* InGaZnO4 with an amorphous structure, O atom (bonded to 1 In and 2 Ga; 2.94 Å from the defect) at interstitial H (charge +1; as a hydroxyl; nearest metals Ga at 2.3 Å, In at 2.7 Å, In at 2.8 Å, Ga at 2.8 Å and In at 3.0 Å): DFT (r2SCAN) (remark: not checked against measurements; a learned potential made the glass; without the cell's charged background, about 0.2 eV higher per unit of positive charge; with the core hole its sign may differ) O 1s binding energy shift without final-state effects, relative to the O average in the defect-free film 0.64 eV, O 1s binding energy shift in the initial-state approximation, relative to the same atom without the defect 0.15 eV